Computed values

| crystal | system | method | remark | result |
|---|---|---|---|---|
| amorphous Ga2O3 | O atom (neighbours Ga at 1.89 Å (which has 4 O), Ga at 1.89 Å (4 O), Ga at 1.90 Å (3 O); 5.6 Å from the defect) at an O vacancy holding one H (charge 0; as H on metal; the missing O was bonded to 3 Ga; nearest metals Ga at 1.7 Å, Ga at 1.8 Å, Ga at 2.4 Å, Ga at 3.0 Å and Ga at 3.2 Å) | LAK on r2SCAN geometries | a learned potential made the glass; this form is never the stable one in HSE06 | net s spin on the atom (in its PAW sphere) 0.012 electrons; net p spin on the atom (in its PAW sphere) 0.113 electrons |
| amorphous multicomponent oxide with In, Ga and Zn cations in a mole ratio of 1:2:1 | O atom (neighbours Ga at 1.87 Å (which has 4 O), Ga at 1.93 Å (3 O), Zn at 1.96 Å (4 O), In at 2.64 Å (5 O); 2.91 Å from the defect) at an O vacancy (charge +1; the missing O was bonded to 1 In and 2 Ga; nearest metals Ga at 1.8 Å, Ga at 2.3 Å, In at 3.3 Å, In at 3.3 Å and Ga at 3.5 Å) | LAK on r2SCAN geometries | a learned potential made the glass; this form is never the stable one in HSE06 | net s spin on the atom (in its PAW sphere) 0.008 electrons; net p spin on the atom (in its PAW sphere) 0.055 electrons |
| low-density a-InGaZnO4 model with ρ = 5.24 g·cm⁻³ | In atom (neighbours O at 2.05, 2.17, 2.18, 2.20, 2.32 and 2.60 Å; nearest metal Zn at 3.13 Å; 4.5 Å from the defect) at an O vacancy (charge +1; the missing O was bonded to 2 Ga and 1 Zn; nearest metals Ga at 1.8 Å, Ga at 1.8 Å, Zn at 2.2 Å, Ga at 3.2 Å and In at 3.4 Å) | r²SCAN | a learned potential made the glass; this form is never the stable one in HSE06 | net s spin on the atom (in its PAW sphere) 0.003 electrons; net p spin on the atom (in its PAW sphere) 0.001 electrons; net d spin on the atom (in its PAW sphere) 0.001 electrons |
| amorphous multicomponent oxide with In, Ga and Zn cations in a mole ratio of 2:1:3 | O atom (neighbours Ga at 1.90 Å (which has 4 O), Zn at 2.00 Å (4 O), Zn at 2.10 Å (4 O), In at 2.20 Å (3 O); 3.19 Å from the defect) at an O vacancy (charge +1; the missing O was bonded to 2 In and 2 Zn; nearest metals In at 1.9 Å, Zn at 2.1 Å, In at 2.4 Å, Zn at 2.5 Å and Zn at 3.5 Å) | HSE06 on r2SCAN geometries | a learned potential made the glass; this form is never the stable one in HSE06 | net s spin on the atom (in its PAW sphere) 0.006 electrons; net p spin on the atom (in its PAW sphere) 0.049 electrons |
| amorphous multicomponent oxide with In, Ga and Zn cations in a mole ratio of 1:3:2 | H atom (neighbours Ga at 1.56 Å (which has 3 O), Ga at 1.95 Å (3 O); nearest O at 2.52 and 2.66 Å) at an O vacancy holding one H (charge 0; as H on metal; the missing O was bonded to 2 Ga and 1 Zn; nearest metals Ga at 1.7 Å, Zn at 1.9 Å, Ga at 1.9 Å, Ga at 2.9 Å and Zn at 3.5 Å) | LAK on r2SCAN geometries | a learned potential made the glass; this form is never the stable one in HSE06 | net s spin on the atom (in its PAW sphere) 0.025 electrons |